Simulation summary

When MgBaAsH(11-20) surface (No. 156) (slab thickness = 9.0 Å) is calculated with HISS (remark: doubtful: it includes the strain energy of another functional's geometry), the surface energy σ is 0.7 J/m2. We ran EAM (force field) on AgAu3Pd3(0001) surface (No. 176) (slab thickness = 11.7 Å) and found that its surface energy σ is 1.2 J/m2.